First-principles data

LDA predicts that CuNiTi [I4mm] has a computed band gap of 0.00 eV.
HSE06 gives Ta5W3 [Cmmm] a density of states within about 0.2 eV of the Fermi level of 0.794 states/eV per atom.